First-principles data

Q: What does HISS give for CaHfN2 in R-3m?
A: The calculated widest band gap in the vicinity of the Fermi level is 1.987 eV and the calculated gap between the highest occupied and lowest unoccupied levels is 1.987 eV.

Task: estimate the r2SCAN+D3(BJ)-ATM result for a Te-on-P substitution (next to 1 P) in Ba5P4 in Cmce (1 in 16).
Answer: calculated widest band gap in the vicinity of the Fermi level 1.208 eV and calculated gap between the highest occupied and lowest unoccupied levels 0.000 eV